{"formula": "CoZnAsBr", "sg": "R3m", "case": "+2.4% biaxial strain in the (0001) plane", "xc": "GGA-PBEsol", "volume [Å³/atom]": 20.2}
{"formula": "chalcopyrite ZnSiP2", "sg": "I-42d", "xc": "r²SCAN", "volume [Å³/atom]": 18.9}